| crystal | space group | method | remark | formation energy from the elements [eV/atom] |
|---|---|---|---|---|
| Sn8Ge4Pb3Si | Pm | LDA | doubtful: it includes the strain energy of another functional's geometry | 0.1 |
| PbCd2Se3 | C2/c | TM | doubtful: it includes the strain energy of another functional's geometry | -0.5 |
| V6CrGa | Pm-3 | AM05 | doubtful: it includes the strain energy of another functional's geometry | -0.1 |
| Zr2ZnC | Cmcm | BEEF-vdW | doubtful: it includes the strain energy of another functional's geometry | -0.6 |